{"formula": "monoclinic Al2 In4 N3 P1 Sb2", "sg": "Pm", "xc": "DFT (PBEsol)", "density ρ [g cm⁻³]": 5.645, "avg. NN distance rNN [Å]": 2.228, "cell length a [Å]": 6.207, "unit-cell edge length b [Å]": 3.405, "unit-cell edge length c [Å]": 11.69, "conventional unit cell angle β [deg]": 98.77}
{"formula": "trigonal Ag1 Au1 Sn2", "sg": "P-3m1", "xc": "PET-OMat-S (machine-learned potential)", "bulk modulus B0 [GPa]": 63}